Simulation summary

Q: What does r2SCAN meta-GGA give for Ir2Ru4Sc3Hf3 (space group P4/mmm)?
A: The formation energy per atom is -0.92 eV/atom.

Task: estimate the DFT-LDA result for wurtzite MgS (space group P63mc).
Answer: formation energy per atom -1.52 eV/atom
Measurements on MgS (rock salt, Fm-3m) find a formation enthalpy of -346 kJ/mol.